First-principles data

At the hybrid DFT (HSE06) level, a Sc-on-Hf substitution in HfZrO<sub>4</sub> [Pc] (polar orthorhombic phase, Hf and Zr in alternate (001) planes, charge 0, spin 1/2, about C1 symmetry, nucleus: O with 1 Hf at 2.02 Å, 1 Zr at 2.12 Å and 1 Sc at 2.16 Å, 2.69 Å from the atom with the most spin) (remark: a lower, rearranged state exists; the sign means little, as η is near 1) shows a ¹⁷O quadrupole coupling constant of -0.86 MHz and an EFG asymmetry parameter η of 0.99.
At the r²SCAN on HSE06 geometries level, W on Hf's site next to interstitial H in monoclinic HfO2 [P21/c] (charge 0, spin 1/2, about C1 symmetry, nucleus: O with 2 Hf at 2.04 to 2.14 Å, 1 W at 2.06 Å and 1 H at 2.07 Å, 2.06 Å from the atom with the most spin) shows a ¹⁷O quadrupole coupling constant of -3.43 MHz and an integrated spin magnetization in the atom's Voronoi volume of 0.038 electrons.
According to DD-PBE0 on HSE06 geometries, Bi on Al's site in α-Al2O3 [R-3c] (charge +1, spin 1/2, about C3 symmetry, nucleus: O with 3 Al at 1.84 to 1.98 Å and 1 Bi at 2.08 Å, 2.08 Å from the atom with the most spin, mean of 3 alike) (remark: the sign means little, as η is near 1) has a ¹⁷O quadrupole coupling constant of 2.76 MHz.
At the r²SCAN on HSE06 geometries level, a Pt-on-Zr substitution in monoclinic ZrO<sub>2</sub> [P2<sub>1</sub>/c] (charge -1, spin 1/2, about C1 symmetry, nucleus: O with 2 Zr at 1.99 to 2.07 Å and 1 Pt at 2.28 Å, 2.28 Å from the atom with the most spin) (remark: this charge is never the stable one) shows a ¹⁷O quadrupole coupling constant of -3.03 MHz and an integrated spin magnetization in the atom's Voronoi volume of 0.127 electrons.